Computed values

[transition-state theory on HSE06-D3(BJ)//r2SCAN+rVV10] clean Si(001)-2×1, strained by +1.5% in its plane, reaction Si2H6(g) → Si2H5* + H* (dissociative adsorption) at the two atoms of one dimer (bare Si and bare Si), 2.44 nm² cell (remark: r2SCAN+rVV10 missed its lab check on barriers): log10 of the rate of crossing the barrier in s⁻¹ (from the gas at 1 Torr, per free site, 600 °C) = 4.4, log10 of the rate of crossing the barrier in s⁻¹ (from the gas at 1 Torr, per free site, 800 °C) = 3.9, log10 of the rate of crossing the barrier in s⁻¹ (from the gas at 1 Torr, per free site, 1000 °C) = 3.5, log10 of the rate constant of crossing the barrier in s⁻¹ (from the adsorbed state, 400 °C) = 10.3, log10 of the rate constant of crossing the barrier in s⁻¹ (from the adsorbed state, 600 °C) = 10.6, log10 of the rate constant of crossing the barrier in s⁻¹ (from the adsorbed state, 800 °C) = 10.8
[transition-state theory on RPBE//r2SCAN+rVV10] amorphous SiO2 surface with an OH density of 4.1 nm⁻², reaction O-Si(nPr)(OMe)2* + H2O → O-Si(nPr)(OH)(OMe)* + MeOH (co-reactant's ligand exchange; following O-H* + Si(nPr)(OMe)3 → O-Si(nPr)(OMe)2* + MeOH; the grafted Si is bonded to one O of the surface), A = 1.45 nm² per surface cell (remark: r2SCAN+rVV10 missed its lab check on barriers; one patch of a glass that a learned potential made): log10 of the rate of crossing the barrier in s⁻¹ (from the gas at 1 Torr, per free site, 100 °C) = -16.9, log10 of the rate of crossing the barrier in s⁻¹ (from the gas at 1 Torr, per free site, 200 °C) = -13.1, log10 of the rate of crossing the barrier in s⁻¹ (from the gas at 1 Torr, per free site, 300 °C) = -10.6, log10 of the rate of crossing the barrier in s⁻¹ (from the gas at 1 Torr, per free site, 400 °C) = -8.8